First-principles data

Li2Ba2BiP (P-6m2) by r2SCAN+rVV10 => principal EFG component V$_{zz}$ at the Ba site -1.94 ×10²¹ V/m², asymmetry parameter η of the Ba EFG tensor 0.00, magnitude of the Ba quadrupole coupling constant 11.1 MHz, highest-frequency Ba NQR line 5.54 MHz, principal EFG component V$_{zz}$ at the Bi site 14.9 ×10²¹ V/m², asymmetry parameter η of the Bi EFG tensor 0.00
V3O4F2 (P-1) by r2SCAN+U => elastic stiffness C45 15.7 GPa, elastic stiffness C46 6.5 GPa, elastic stiffness C56 28.5 GPa
Li2Ag2Al (C2/m) by r²SCAN => R(450 nm) 77 %, R(550 nm) 84 %, R(633 nm) 84 %, R(650 nm) 84 %
orthorhombic YZr$_{2}$Fe (Immm) by r²SCAN => ⟨q$_{Bader}$⟩(Y) 1.32 e, ⟨q$_{Bader}$⟩(Zr) 0.26 e, ⟨q$_{Bader}$⟩(Fe) -1.84 e